Computed values

With HSE06 + SOC, we obtain for conduction electrons in C<sub>8</sub>H<sub>10</sub>K<sub>4</sub>O<sub>13</sub> [C2, #5] (remark: The electrons are so heavy that they may hop rather than move in bands, which the calculation assumes) a Seebeck coefficient S at T = 300 K and doping concentration 1e+18 cm⁻³ of -700 uV/K, a Seebeck coefficient S at T = 300 K and doping concentration 1e+19 cm⁻³ of -501 uV/K, a Seebeck coefficient S at T = 300 K and doping concentration 1e+20 cm⁻³ of -304 uV/K and a Seebeck coefficient S at T = 300 K and doping concentration 1e+21 cm⁻³ of -111 uV/K.